Calculated properties

At the SCAN level, TaZrAl₄ [F4̄3m, No. 216] shows a reflectance at 589 nm of 53.38 %, a refractive index at 589 nm of 3.963, an extinction coefficient at 589 nm of 3.062, a refractive index at 193 nm of 1.259 and an extinction coefficient at 193 nm of 2.699.
At the MGGAC level, V₃Mo₅ [P4/mmm, No. 123] shows a reflectance at 589 nm of 59.19 %, a refractive index at 589 nm of 3.856, an extinction coefficient at 589 nm of 3.770, a refractive index at 193 nm of 0.824 and an extinction coefficient at 193 nm of 3.003.
At the r2SCAN level, Ir₂HgGa [P4₂/mmc, No. 131] (remark: doubtful) shows a reflectance at 589 nm of 51.05 %, a refractive index at 589 nm of 3.183, an extinction coefficient at 589 nm of 2.918 and a refractive index at 193 nm of 2.350.
According to B3PW91, Mg2Zn2SSe3 [P-421m] has a reflectance at 589 nm of 15.18 %, a refractive index at 589 nm of 2.277, an extinction coefficient at 589 nm of 0.000, a refractive index at 193 nm of 3.145 and an extinction coefficient at 193 nm of 1.371.
According to r2SCAN+D3(BJ), Sn₄O₄TeS₃ [I4mm, No. 107] has a reflectance at 589 nm of 37.29 %, a refractive index at 589 nm of 2.758, an extinction coefficient at 589 nm of 1.862, a refractive index at 193 nm of 2.414 and an extinction coefficient at 193 nm of 1.629.
According to PBEsol, epsilon-W₂C (remark: doubtful: two programs disagree under PBEsol) has a reflectance at 589 nm of 48.30 %, an extinction coefficient at 589 nm of 2.654 and an extinction coefficient at 193 nm of 2.130.
According to r2SCAN, Ni₅CdAs [P4/mmm, No. 123] has a reflectance at 589 nm of 60.88 %, a refractive index at 589 nm of 2.390, an extinction coefficient at 589 nm of 3.599, a refractive index at 193 nm of 1.472 and an extinction coefficient at 193 nm of 1.840.
According to mBEEF, TiP-type HfAs [P6₃/mmc, No. 194] (+3% biaxial (0001) strain at constant perpendicular cell length) has a reflectance at 589 nm of 48.85 %, a refractive index at 589 nm of 2.700, an extinction coefficient at 589 nm of 2.725, a refractive index at 193 nm of 1.762 and an extinction coefficient at 193 nm of 2.500.
At the HSE06+BSE level, LaCuSe₂ [P6₃/mmc, No. 194] shows a reflectance at 589 nm of 19.13 % and a refractive index at 589 nm of 2.555.
At the r2SCAN level, CrRh₂Pb [I4/mmm, No. 139] shows a reflectance at 589 nm of 62.78 %, a refractive index at 589 nm of 3.842, an extinction coefficient at 589 nm of 4.224, a refractive index at 193 nm of 1.536 and an extinction coefficient at 193 nm of 1.943.
According to r2SCAN, Ba₂Ag₄CuGe₃ [P4̄m2, No. 115] has a reflectance at 589 nm of 55.67 %, a refractive index at 589 nm of 2.108, an extinction coefficient at 589 nm of 3.060, a refractive index at 193 nm of 1.229 and an extinction coefficient at 193 nm of 1.732.
According to r2SCAN, Lu₃ScSb₄ [Pm3̄m, No. 221] (uniaxial strain ε = +3% along [111]) has a reflectance at 589 nm of 41.10 %, a refractive index at 589 nm of 3.656, a refractive index at 193 nm of 1.486 and an extinction coefficient at 193 nm of 1.941.